hydroxyl-covered α-Al₂O₃(0001) bearing 5.1 bridging and 5.1 terminal OH per nm², surface Al atom (bonded to 4 O, and to Br of the adsorbate; 1.6 Å below the adsorbate-free surface's top heavy atom) beside reacted HBr (split into Br (on Al) and H (on O)), adsorbate coverage of 0.73 per nm²
functional: HSE06 ΔSCF on r2SCAN+rVV10 geometries
remark: its lab check passed, but had no case like this; its calibration, in a metal, may not carry over; other products may be lower
core-level Al 2p3/2 binding energy (from the vacuum level of the adsorbate-free surface, calibrated to one measured line): 80.33 eV

Br adsorbed on clean GaAs(110), coverage 8.9 nm⁻², A = 1.35 nm² per surface cell
functional: r2SCAN+rVV10
remark: a rebuilt layer, which a real surface needn't reach
mean Bader charge before the modification (lifted surface Ga bonded to 2 Br of the added atoms): 0.68 e
mean Bader charge after the modification (lifted surface Ga bonded to 2 Br of the added atoms): 1.07 e

WN [Pm-3m], O trapped at a vacancy of N, O next to 4 W
functional: r²SCAN
vibrational energy ħω of O in the fixed host (lowest of three modes): 44 meV
vibrational energy ħω of O in the fixed host (middle of three modes): 64 meV
vibrational energy ħω of O in the fixed host (highest of three modes): 64 meV

amorphous In-Ga-Zn-O (In:Ga:Zn = 1:1:2), O atom (neighbours Ga at 1.90 Å (which has 4 O), Zn at 1.94 Å (4 O), Ga at 2.06 Å (5 O), In at 2.41 Å (5 O)), pristine, quenched model 8
functional: LAK ΔSCF on r2SCAN geometries
remark: not checked against measurements; a learned potential made the glass
core-level O 1s binding-energy shift (relative to its element's mean in the defect-free film): 0.26 eV